Si(111) covered with hydrogen except at the reacting site, band of the antisymmetric P-H stretch of PH2 bonded to Si (one mode per cell) at the reacting site after the step PH3(g) → PH2* + H* (at two neighbouring top atoms (bare Si and bare Si)), cell area 1.2 nm²
functional: r²SCAN+rVV10
remark: not checked against measurements; this method's intensities are noisy on Si and Ge, and weak ones by twofold or more; the product may have lower forms
per-cell infrared absorption intensity for light polarized normal to the surface: 0.0 km/mol